{"formula": "zircon-type HfSiO₄", "case": "substitutional Sr on the Si site", "xc": "DD-RSH-CAM", "remark": "this charge state isn't settled", "d_min(Sr–O), q = +1 [angstrom]": 2.23, "off-center distance of the Sr dopant, charge state +1 [angstrom]": 0.78, "d_min(Sr–O), q = 0 [angstrom]": 2.17, "off-center distance of the Sr dopant, charge state 0 [angstrom]": 0.77, "d_min(Sr–O), q = -2 [angstrom]": 2.15, "off-center distance of the Sr dopant, charge state -2 [angstrom]": 0.69}